Simulation summary

We ran WC on CoNiCuAl3 intermetallic (space group Pm, monoclinic) (biaxial ε∥ = -2.25%, (010) plane) and found that its density of states within about 0.4 eV of the Fermi level is 0.412 states/eV per atom, its spin polarisation near the Fermi level is -6.95 % and its largest spin moment on one atom is 0.468 μB.